MoW3 (Fm-3m, No. 225); LAK (remark: doubtful: the k-mesh, or the interpolation on it, may be too coarse); density of states at the Fermi level: 0.453 states/eV per atom; mean Fermi velocity: 5.279 10⁵ m/s
MnS (P63/mmc, No. 194), under +1.12% shear between [1-100] and [0001]; PBE; density of states at the Fermi level: 0.020 states/eV per atom; largest spin moment on one atom: 3.886 μB; energy relative to the unstrained cell: 0.202 meV/atom; shear stress: 0.361 GPa; vs measured: unstrained MnS (α, Fm-3m): ordered moment = 5 μB (for Mn, low temperature, neutron diffraction)